Simulation summary

Within r2SCAN meta-GGA, brittle cleavage on a (10-10) plane containing an interstitial copper layer in gallium mononitride in P63mc, hexagonal (wurtzite-type, 1 Cu per 4 planar primitive cells (1.51 at./nm²), electrically neutral cell, fracture through the 1.84 Å gap between atomic planes, Ga and N in the outermost layer of each face) is found to have a maximum local magnetic moment at a rigid opening of 2.2 Å of 0.06 Bohr magnetons and a maximum atomic moment m_max in the large-separation limit of rigid cleavage of 0.08 Bohr magnetons.
Within r2SCAN meta-GGA, a free-standing 1.91 nm diameter [2-1-10] nanowire of MoP in P-6m2 (64 atoms per repeat, as Mo32P32) (remark: magnetic here, unlike the bulk, perhaps spuriously) is found to have a maximum atomic magnetic moment of 1.00 Bohr magnetons, an algebraically smallest magnetic moment on any atom (largest moment defined as positive) of -0.38 Bohr magnetons and a net magnetic moment per 64-atom cell (sum of atomic moments) of 2.87 Bohr magnetons.
Within RPBE on rescaled r²SCAN geometries, a freestanding 1.16-nm-thick (111)-oriented thin film of titanium monoaluminide in P4/mmm, tetragonal (5-atomic-layer film, indexed in the four-atom cell setting) is found to have a maximum atomic magnetic moment of 0.95 Bohr magnetons, an algebraically smallest magnetic moment on any atom (largest moment defined as positive) of -0.15 Bohr magnetons and a net magnetic moment per 10-atom cell (sum of atomic moments) of 2.05 Bohr magnetons.
Within r2SCAN meta-GGA, a freestanding 0.75-nm-thick (101)-oriented thin film of ditungsten nitride in I41/amd, tetragonal (slab of 12 atomic layers with two tungsten-terminated surfaces, each cleaved 0.94 Å above the subsurface N/W layer) (remark: magnetic here, unlike the bulk, perhaps spuriously; functionals differ widely on its moments; another spin state competes) is found to have a maximum atomic magnetic moment of 0.40 Bohr magnetons, an algebraically smallest magnetic moment on any atom (largest moment defined as positive) of -0.09 Bohr magnetons and a net magnetic moment per 12-atom cell (sum of atomic moments) of 0.70 Bohr magnetons.
A freestanding 0.62-nm-diameter nanowire oriented along the [110] direction of Al2Sc in Fd-3m, cubic (9-atom Al6Sc3 repeat unit) was studied in RPBE on rescaled r²SCAN geometries (remark: functionals differ widely on its moments), where its maximum atomic magnetic moment equals 0.34 Bohr magnetons, its algebraically smallest magnetic moment on any atom (largest moment defined as positive) equals -0.01 Bohr magnetons and its net magnetic moment per 9-atom cell (sum of atomic moments) equals 0.62 Bohr magnetons.
Within r2SCAN meta-GGA, cleavage through a sheet of Cr on Co sites in the (111) plane of CoSi2 in Fm-3m (fluorite-type structure, 2.05 Cr per nm² or 1 per 4 primitive cells of the plane, neutral cell, cut between atomic planes 1.53 Å apart, with Si outermost on both sides) is found to have a maximum atomic moment m_max in the large-separation limit of rigid cleavage of 2.14 Bohr magnetons.
A freestanding 0.46-nm-diameter nanowire oriented along the [100] direction of titanium trialuminide in I4/mmm, tetragonal (D0_22, 4-atom repeat unit (Al3Ti)) was studied in PBEsol on rescaled r²SCAN geometries (remark: functionals differ widely on its moments), where its maximum atomic magnetic moment equals 0.17 Bohr magnetons and its net magnetic moment per 4-atom cell (sum of atomic moments) equals 0.19 Bohr magnetons.